ZrSe₂ (Pca2₁) | r2SCAN+D3(BJ) | crystallographic density Dx 6.008 g/cm³ | nearest-neighbor distance averaged over all atoms 2.646 angstrom | lattice parameter a 6.704 angstrom | unit-cell edge length b 6.380 angstrom | unit cell dimension c 6.440 angstrom | minimum pair distance r_min around Zr sites 2.597 angstrom; vs measured: ZrSe2 (P-3m1): density 5.47 g/cm³
Cu2O (Pn-3m), -0.75% biaxial strain in the (001) plane | PBEsol | crystallographic density Dx 6.281 g/cm³ | nearest-neighbor distance averaged over all atoms 1.832 angstrom | smallest first-neighbour distance of copper 1.832 angstrom | maximum distance from Cu to its first-shell neighbors 1.832 angstrom | (001) out-of-plane strain 1.337 %; vs measured: unstrained Cu2O (cubic, Pn-3m): density 6 g/cm³